r2SCAN meta-GGA predicts that an In atom (bonded to 4 O; to 5 O without the defect; 2.58 Å from the defect) at an O vacancy (charge +2; the missing O was bonded to 4 In; nearest metals In at 2.2 Å, In at 2.6 Å, In at 2.7 Å, In at 3.1 Å and In at 3.6 Å) in amorphous In-Ga-Zn oxide (In:Ga:Zn = 3:1:1) (remark: not checked against measurements; a learned potential made the glass; without the cell's charged background, about 0.2 eV higher per unit of positive charge; with the core hole its sign may differ) has an In 1s binding energy shift in the initial-state approximation, relative to the In mean in the pristine film of 0.53 eV and an initial-state In 1s core-level binding energy shift relative to the same atom in the defect-free structure of 0.20 eV.